Simulation summary

Within r2SCAN+rVV10, a single adatom of Co on Cu(111) with one quarter of its top-layer sites taken by Bi (remark: the added element's arrangement is assumed) is found to have an energy change on exchange with a top-layer atom of -0.979 eV.
a single V atom adsorbed on W(100) was studied in r2SCAN+rVV10 (remark: the program warned about an electronic state; the slab's magnetism may be an artefact), where its energy change on exchange with a top-layer atom equals 0.042 eV.